Simulation summary

* intermetallic Nb5Ru6Sn [Immm, #71]: r2SCAN maximum ρλ over the transport axes 22.7 ×10⁻¹⁶ Ω m²
* intermetallic Mg3PtIn [Pmmn, #59]: r2SCAN maximum ρλ over the transport axes 14.2 ×10⁻¹⁶ Ω m²